Q: What does r2SCAN+rVV10//rev-vdW-DF2 give for the reaction star-C4* → CCC* + C* on Al/Co-terminated CoAl(110) (star-C4: three bare carbon atoms around a fourth) (remark: not checked against measurements; the energy of spin polarization is rev-vdW-DF2's; the program warned about an electronic state; the slab's lower magnetic state isn't used)?
A: The ΔE of reaction with adsorbates at infinite separation is -1.53 eV.

Task: estimate the rev-vdW-DF2 result for the band of the in-plane vibration of H bonded to three Mo (mixed with the up-and-down vibration of H bonded to three Mo; the 2nd highest in wavenumber of 3 such; one mode per cell) at the reacting site after the step SiH3* → SiH2* + H* (earlier: SiH4 dissociates at its bond to H) on pristine Mo(110) (1.1 nm² cell) (remark: such values missed their lab check in r2SCAN+rVV10; the product may have lower forms).
Answer: ν̃_harm 816 1/cm

Task: estimate the r2SCAN+rVV10 result for a neutral S atom on Ge's site in H-terminated Ge(111) (1.25 nm² cell) (remark: this method missed its lab check).
Answer: segregation energy from the eighth atomic layer to the top atomic layer, with that site's H gone to the gas as ½ H2 (negative if favourable) -1.26 eV

Q: What does r2SCAN+rVV10 give for a shorted capacitor of polar (Pca21) Hf0.5Zr0.5O2 (001) between Ti-ended TiN(111) electrodes (8 cation planes thick, ordered alloy, rock-salt TiN strained to fit the film, single domain, polarization counted from cubic fluorite, with Ga in place of all the outermost cations and 1/2 O removed for each outermost cation at its top interface, polarized away from the top interface, at the interface that the polarization points away from) (remark: not checked against measurements; an interface reacted; the film became distorted at an interface; the film reconstructed here)?
A: The density of atomic contacts across the interface between film-side O and electrode-side Ti is 18.9 per nm², the shortest O(film)–Ti(electrode) distance is 1.95 Å, the average O(film)–Ti(electrode) contact distance is 2.05 Å, the density of atomic contacts across the interface between film-side Ga and electrode-side Ti is 22.7 per nm², the shortest Ga(film)–Ti(electrode) distance is 2.78 Å and the average Ga(film)–Ti(electrode) contact distance is 2.96 Å.

Task: estimate the B2GP-PLYP-D3(BJ)//ωB97X-D3(BJ) result for the gas-phase dissociative electron attachment e⁻ + PMe2(SiMe3) → PMe(SiMe3)⁻ + CH3 (remark: not checked against measurements).
Answer: thermochemical threshold at 0 K 1.68 eV

Task: estimate the harmonic transition-state theory on RPBE//rev-vdW-DF2 result for the splitting of an adsorbed C2H2 molecule into 2 CH adspecies on Ir(100).
Answer: log₁₀ of the forward rate constant kf (s⁻¹) at 200 °C 0.3, log₁₀ of the forward rate constant kf (s⁻¹) at 300 °C 2.6, log₁₀ of the forward rate constant kf (s⁻¹) at 400 °C 4.2, log10 of the reverse reaction rate per site in s⁻¹ at unit coverages and 300 °C -2.1 and reactive sticking coefficient at 300 °C (log10) 0.0

Q: What does r2SCAN on HSE06 geometries give for a Zn_Ga-Li_i pair in β-gallium(III) oxide (charge +1, spin 1/2, on the Ga site with 4 O at a mean 1.84 Å, about C1 symmetry, nucleus: Ga with 6 O at 1.92 to 2.08 Å, 2.01 Å from the atom with the most spin)?
A: The CQ(⁶⁹Ga) is 11.1 MHz and the N↑ − N↓ in the atom's Voronoi cell is -0.005 electrons.

Q: What does rev-vdW-DF2 give for (OH2)_Se in free-standing monolayer 2H-WSe2 (remark: the same atoms are lower as another defect; a lower bound, as the guest's own compounds aren't counted; not checked against measurements)?
A: The formation energy for q = 0, W-rich, with μ_O set by O2 gas and μ_H by H2 gas is -0.69 eV and the formation energy for q = 0, Se-rich, with μ_O set by O2 gas and μ_H by H2 gas is 0.05 eV.

Q: What does HSE06 on r2SCAN+rVV10 geometries give for tetragonal (P42/nmc) Hf0.5Zr0.5O2 with Ga on 3.12% of the cation sites and P on 3.12% of the cation sites (stress-free, one quasi-random Hf15Zr15GaPO64 cell) (remark: not checked against measurements)?
A: The highest occupied level relative to that of the polar Pca2_1 phase, aligned at the anions is -0.21 eV and the conduction-band-minimum shift from the polar Pca21 phase's value, anion-aligned is 0.17 eV.

Task: estimate the HISS result for a Ge_Si-S_C pair in 4H-silicon carbide [P63mc] (on the hexagonal site of C and the hexagonal site of Si, net spin 0 μB at charge +2 and 1 μB at charge +1) (remark: the pair isn't bound at some charges; such values missed their lab check).
Answer: E(q = +2, Req of q = +1) − E(q = +2, Req of q = +2) 0.78 eV, SHR in charge state +2, from the geometry of charge state +1 13, effective vibrational energy ħΩ of the charge +2 state along the +2/+1 configuration coordinate 55 meV, effective vibrational energy ħΩ of the charge +1 state along the +2/+1 configuration coordinate 45 meV and FWHM at 0 K of the luminescence from hole capture by a centre of charge +1 0.54 eV

Task: estimate the r²SCAN result for α-Ga2O3 (R-3c) doped with Ta on 1.56% of the Ga sites (6.5×10²⁰ cm⁻³) (periodic array of neutral dopants, at the undoped r2SCAN lattice, site symmetry 1) (remark: not checked against measurements; another form is close in energy, and other methods may prefer it).
Answer: average bond length around Ta 2.044 Å, shortest nearest-neighbour bond length at the tantalum atom 1.920 Å, largest distance from Ta to a nearest neighbor 2.116 Å, Ta displacement from the substitutional site 0.05 Å, magnetic moment per dopant atom 1.01 Bohr magnetons and mean radius R1 of the replaced atom's first coordination shell in the dopant-free host 1.999 Å

Task: estimate the RPBE//rev-vdW-DF2 result for O3 adsorbed on the (111) face of rhodium after preadsorption of 1.9 C5H4CH3 groups per nm² (1.57 nm² cell) (remark: the same calculation in rev-vdW-DF2 missed its lab check on clean surfaces; an adsorbed state may be short-lived; it may split as it lands).
Answer: adsorption energy ΔE_ads (exothermic negative) -1.88 eV

Task: estimate the r2SCAN+rVV10 result for tetragonal (P42/nmc) Hf0.5Zr0.5O2:Sr with Sr at a cation-site fraction of 6.25% and compensating V_O at an O-site fraction of 3.12% (clamped to the polar phase's (001) plane at +2% biaxial strain, in its own lowest orientation, one quasi-random Hf15Zr15Sr2O62 cell) (remark: this method missed its lab check; the tetragonal cell is distorted, and is tetragonal only on average).
Answer: film energy relative to the polar orthorhombic phase (Pca2_1) film -6.7 meV per formula unit

Task: estimate the r2SCAN+rVV10 with PBEsol's Born charges and ε∞ result for a periodic (101) heterostructure of rutile-structured TiO2 and ZrO2 (3 and 1 cation planes in turn, stress-free, space group P21/c, the ideal rutile cell's axes, single domain at 0 K and fixed strain) (remark: this method missed its lab check; the rutile cell can't hold a distortion that may lower it; undoped rutile TiO2 comes out much too soft).
Answer: lowest principal static k-value 116, intermediate principal component of the diagonalized static dielectric tensor 241 and largest principal zero-frequency dielectric constant 311

Task: estimate the RPBE result for a 6-atom Bi cluster on bare ZrN(100) (unreacted with the surface) (remark: the same calculation in r2SCAN+rVV10 missed its lab check; the program warned about an electronic state; the flat form isn't level).
Answer: energy change on going from the flat-lying to the heaped or upright form -0.28 eV

Q: What does HSE06 on r2SCAN geometries give for cubic ZnS (F-43m) containing 8.0×10²⁰ cm⁻³ substitutional Cl on S sites (3.12% site fraction) (periodic array of neutral dopants, at the undoped r2SCAN lattice, no spin-orbit coupling) (remark: this method missed its lab check)?
A: The ΔEBM (pristine host, rigid-band model, equal electron density) is 1.133 eV, the electron effective mass from the plasma frequency (undoped host, rigid bands, same n) is 0.428 m_0 and the rigid-band unscreened plasma energy of the pristine host at equal electron density is 1.60 eV.

Task: estimate the HSE06-D3(BJ)//r2SCAN+rVV10 result for the reaction N-H* + AlH3(NMe3) → N-AlH2(NMe3)* + H2 (first ligand exchange) on AlN(10-10), with one NH2 on each top Al and one H on each top N (0.93 nm² cell) (remark: not checked against measurements).
Answer: energy change on reactant adsorption (adsorbed minus separated) -1.11 eV and energy of reaction ΔEr at the most favourable site studied (reactants and products both separated) -1.81 eV

Q: What does DD-r2SCAN give for a Hf_Al-Mg_Al pair in α-aluminum oxide (in its lowest form at each charge) (remark: not checked against measurements)?
A: The relaxation volume of the defect with charge +1, electron chemical potential at the VBM is 15.4 Å3 and the Ω_rel for q = +1 with EF at the conduction-band minimum is 23.4 Å3.

Q: What does PBEsol give for zinc blende AlN with B on 12.5% of the cation sites and La on 12.5% of the cation sites (stress-free, one quasi-random Al36B6La6N48 cell) (remark: not checked against measurements)?
A: The a lattice parameter is 4.452 Å.

Task: estimate the HSE06 ΔSCF on r2SCAN+rVV10 geometries result for an N atom (in C4H11N2Zr; bonded to 2 C and Zr) of the adsorbed product of the step O-Zr(NMe2)3* → O-Zr(NMe2)(NMeCH2)* + HNMe2 (earlier: Zr(NMe2)4 binds at O-H and loses NMe2 as HNMe2) on hydroxylated monoclinic ZrO2(-111), with 4.5 bridging OH per nm² (coverage 0.75 per nm²) (remark: not checked against measurements; the product may have lower forms).
Answer: binding-energy shift of the N 1s photoelectron peak relative to the N site bonded to 2 C and Zr in the gas-phase TDMAZ precursor -0.93 eV

Task: estimate the r2SCAN+rVV10 result for initially bare Cu2O(111), after adsorbing 7.3 HBr per nm² (1.24 nm² cell) (remark: a rebuilt layer, which a real surface needn't reach).
Answer: mean net atomic charge (Bader) of added H with 1 O neighbors 0.61 e and mean H-O bond distance for added H coordinated to 1 O 0.975 Å

Task: estimate the r²SCAN result for Be on Ga's site next to N on As's site in zinc-blende GaAs [F-43m] (charge -1, C3v symmetry, local vibrational mode: the highest of 4, shared by the defect's N and Be).
Answer: ν_harm(¹⁵N) − ν_harm(¹⁴N) for isotopic substitution of the defect N -10.1 1/cm

Task: estimate the r²SCAN result for interstitial H in amorphous In-Al-Zn oxide (In:Al:Zn = 3:1:2) (charge -1, with H bonded to Zn at 1.72 Å, In at 1.81 Å, and 2.49 Å from the nearest O) (remark: a learned potential made the glass; this method's wavenumbers just missed their lab check).
Answer: wavenumber of the stiffest harmonic H mode 1636 1/cm and Bader net charge on hydrogen -0.42 e

Q: What does ωB97X-D3(BJ) give for the transition state for the gas-phase protolysis reaction WOCl3F + HCl → WOCl4 + HF (singlet path)?
A: The d(W–F) of the breaking bond is 2.13 Å, the MBO of the breaking W–F bond is 0.45, the d(H–Cl) of the breaking bond is 1.59 Å, the MBO of the breaking H–Cl bond is 0.46, the distance between the W and Cl atoms of the bond being made is 2.64 Å and the Mayer bond order of the forming W-Cl bond is 0.53.